Calculated properties

formula & symmetry & method & E$_f$ [eV atom⁻¹] \\
\hline
Pb3Hg2S3Te2 & R3m & GGA-PBEsol & -0.28 \\
Zn$_2$HgMg$_2$Te$_5$ & R3m, No. 160 & GGA-PBEsol & -0.49 \\